Compound  Case  Theory  Remark  Bader atomic charge q(Ir) in the electronic ground state [e]  Bader charge on core-ionised Ir, counting the hole's positive charge [e]
clean Ir(111) surface  surface Ir atom (bonded to 9 Ir, and to B of the adsorbate; 0.1 Å above the adsorbate-free surface's top heavy atom) beside reacted BH3 (split into BH (on Ir) and 2 × H (on Ir)), areal coverage of 0.98 per square nanometer  r2SCAN on r2SCAN+rVV10 geometries  other products may be lower  -0.20  -0.34